Simulation summary

compound	system	theory	remark	result
BaO in the rock-salt structure with Ca occupying 1 of the 16 Ba sites in the cell	monodomain R3m crystal, stress-free lattice, a ≤ b ≤ c in the pseudocubic frame, fixed-strain values at 0 K	LDA	the same calculation in r2SCAN+rVV10 missed its lab check; the cell is polar, so this may be a frozen ferroelectric's response	directionally averaged static relative permittivity εr 60.2; εs along a 60.2; b-axis static k value 60.2; static permittivity εc 60.2
Pca21-phase HfO₂ with strontium on 3.12% of its cation sites, 1.56% of its O sites vacant to compensate and a further 3.12% vacant without compensation	zero pressure, one Hf₃₁SrO₆₁ SQS	r2SCAN+rVV10	not checked against measurements	⟨ε^S⟩, static relative permittivity 21.4; tr(ε∞)/3 5.01; long-axis (a) static dielectric constant, strain-clamped 19.2; static dielectric tensor component ε22 at constant strain 22.4; εcc(0) at fixed strain, c being the polar axis 22.5
TiO₂:In,Li (rutile, 1 In_Ti + 1 Li_i in 16 f.u.)	most stable of the configurations considered, sp. gr. P1, a ≤ b (ideal rutile axes), single domain at 0 K, cell fixed at its stress-free shape and volume	r2SCAN+rVV10 with PBEsol's Born charges and ε∞	this method missed its lab check; the rutile cell can't hold a distortion that may lower it; undoped rutile TiO2 comes out much too soft	directionally averaged static relative permittivity εr 150; εs along a 132; b-axis static k value 143; static permittivity εc 176
RP Ca₄Zr₃O₁₀	single-domain P21/c phase at 0 K, (001) thin film with -2% in-plane biaxial strain, axes as in the undistorted RP cell, a ≤ b, strain held fixed	LDA	not checked against measurements; the Ruddlesden-Popper cell can't hold tilts that may lower it	directionally averaged static relative permittivity εr 32.2; total (electronic + ionic) out-of-plane dielectric constant 43.2; εs along a 26.7; b-axis static k value 26.7; static permittivity εc 43.1
silicon-doped tetragonal-phase Hf₀.₂₅Zr₀.₇₅O₂ (P42/nmc), doping level 3.12% of cation sites	zero pressure, one Zr₂₄Hf₇SiO₆₄ SQS	LDA	the same calculation in r2SCAN+rVV10 missed its lab check	⟨ε^S⟩, static relative permittivity 35.9; minimum principal value of the static relative permittivity tensor at fixed strain 23.0; intermediate principal value of the clamped static dielectric tensor 42.0; maximum principal value of the clamped static dielectric tensor (constant strain) 42.8
Ce-alloyed BaZrO₃ perovskite with 1 Ce on the Zr sublattice per 8 formula units	monodomain R3̄ crystal, stress-free lattice, a ≤ b ≤ c in the pseudocubic frame, fixed-strain values at 0 K	LDA	the same calculation in r2SCAN+rVV10 missed its lab check	directionally averaged static relative permittivity εr 50.1; εs along a 50.1; b-axis static k value 50.1; static permittivity εc 50.1
perovskite BaZrO₃ supercell of 8 formula units with 1 Ba replaced by La and another 1 by Na	most stable ordering found, relaxed to zero stress, space group P4̄m2, pc axes ordered a ≤ b ≤ c, single domain at 0 K, clamped lattice	GGA-PBEsol	the same calculation in r2SCAN+rVV10 missed its lab check	directionally averaged static relative permittivity εr 57.9; εs along a 54.1; b-axis static k value 54.1; static permittivity εc 65.5
monoclinic Hf₀.₅Zr₀.₅O₂ of space group P21/c doped with Gd at a 12.5% cation-site fraction and F at a 6.25% anion-site fraction	zero pressure, one Hf₁₄Zr₁₄Gd₄O₆₀F₄ SQS	GGA-PBEsol	-	⟨ε^S⟩, static relative permittivity 18.7; minimum principal value of the static relative permittivity tensor at fixed strain 15.8; intermediate principal value of the clamped static dielectric tensor 19.6; maximum principal value of the clamped static dielectric tensor (constant strain) 20.7
La/P co-substituted rutile TiO₂ (1 La and 1 P per 16 f.u., each replacing one Ti)	most stable of the configurations considered, sp. gr. P1, a ≤ b (ideal rutile axes), single domain at 0 K, cell fixed at its stress-free shape and volume	LDA	the same calculation in r2SCAN+rVV10 missed its lab check; the rutile cell is partly reconstructed; the rutile cell can't hold a distortion that may lower it; the cell is polar, so this may be a frozen ferroelectric's response; undoped rutile TiO2 comes out much too soft	directionally averaged static relative permittivity εr 80.7; εs along a 64.1; b-axis static k value 75.4; static permittivity εc 103
polar orthorhombic (Pca21) HfO2 with Y on 6.25% of the cation sites, Ce on 3.12% of the cation sites and compensating vacancies on 1.56% of the O sites	stress-free, one quasi-random Hf29Y2CeO63 cell	r2SCAN+rVV10	-	⟨ε^S⟩, static relative permittivity 21.7; long-axis (a) static dielectric constant, strain-clamped 19.3; static dielectric tensor component ε22 at constant strain 22.8; εcc(0) at fixed strain, c being the polar axis 22.8
tetragonal (P42/nmc) HfO2 with Al on 9.38% of the cation sites and V on 9.38% of the cation sites	stress-free, one quasi-random Hf26Al3V3O64 cell	GGA-PBEsol	the same calculation in r2SCAN+rVV10 missed its lab check; the tetragonal cell is distorted, and is tetragonal only on average	⟨ε^S⟩, static relative permittivity 28.0; minimum principal value of the static relative permittivity tensor at fixed strain 18.8; intermediate principal value of the clamped static dielectric tensor 26.1; maximum principal value of the clamped static dielectric tensor (constant strain) 39.2
monoclinic (P21/c) Hf0.5Zr0.5O2 with Mg on 3.12% of the cation sites, compensating vacancies on 1.56% of the O sites and uncompensated vacancies on 1.56% of the O sites	stress-free, one quasi-random Zr16Hf15MgO62 cell	r²SCAN	not checked against measurements	⟨ε^S⟩, static relative permittivity 18.6; tr(ε∞)/3 4.80; minimum principal value of the static relative permittivity tensor at fixed strain 15.6; intermediate principal value of the clamped static dielectric tensor 19.4; maximum principal value of the clamped static dielectric tensor (constant strain) 20.9